Simulation summary

amorphous InGaZnO4 of low density (5.53 g/cm³), Ga atom (bonded to 4 O; 3.43 Å from the defect) at interstitial H (charge -1; as H on metal; nearest metals Ga at 1.7 Å, Ga at 2.0 Å, Zn at 2.9 Å, Ga at 2.9 Å and Ga at 3.4 Å); LAK on r2SCAN geometries (remark: such values missed their lab check; a learned potential made the glass; usually not the lowest form at this charge; includes a lasting rearrangement of the glass); C_Q (e²qQ/h) of ⁷¹Ga 15.2 MHz